Calculated properties

Formula; Space group; Method; Mean Bader charge (Zr) [e]; Mean Bader charge (Ge) [e]; Mean Bader charge (Si) [e]
hexagonal Zr₆Ge₂Si; P-62m; r2SCAN meta-GGA; 1.01; -1.91; -2.26